Calculated properties

crystal; theory; height of Ta relative to the top atomic plane of the clean surface [angstrom]; off-centre displacement of the tantalum atom [angstrom]; Ta–Si nearest-neighbour distance [angstrom]; Ta–Mo nearest-neighbour distance [angstrom]; net Bader charge of Ta [e]; max. host atom displacement [angstrom]
one Ta atom filling a single Mo vacancy 3.1 Å beneath the Si-terminated (112) facet of tetragonal-phase MoSi2; rev-vdW-DF2; -3.01; 0.06; 2.63; 3.15; 0.74; 0.14